First-principles data

gas-phase dipolar dissociation e⁻ + RuF(CO)<sub>2</sub> → RuF(CO)⁻ + CO⁺ + e⁻; B2GP-PLYP-D3(BJ)//ωB97X-D3(BJ) (remark: not checked against measurements); thermochemical reaction threshold ΔE(0 K) 14.00 eV
gas-phase dissociative ionization e⁻ + AsH(tBu) → AsH⁺ + tBu + 2 e⁻; PBE0-D3(BJ)//ωB97X-D3(BJ) (remark: not checked against measurements); thermochemical reaction threshold ΔE(0 K) 11.77 eV